Calculated properties

RPA@r²SCAN gives AuCNS (R3m) an energy of formation of 0.53 eV/atom.
hybrid DFT (HSE06) gives Co3AgC (#221) (remark: doubtful) an energy of formation of 0.07 eV/atom.
SevenNet-0 (machine-learned potential) predicts that Mn3Si (#221) has an energy of formation of -0.26 eV/atom. In the lab, Mn3Si (cubic, Fm-3m) shows a formation enthalpy of -110.5 kJ/mol (298 K).
DFT (PBEsol) gives ordered Ga0.8Al0.2N (#119) an energy of formation of -0.75 eV/atom.
r²SCAN+rVV10 gives Ca4GeTe5 (#139) an energy of formation of -1.51 eV/atom.
r²SCAN+SOC predicts that Cs2CdBr (#63) has an energy of formation of -1.05 eV/atom.
hybrid DFT (HSE06) predicts that Ba6Bi3IBr2 (#12) has an energy of formation of -1.62 eV/atom.
SCAN+rVV10 predicts that Hf2NbAs (P4/mmm) has an energy of formation of -0.52 eV/atom.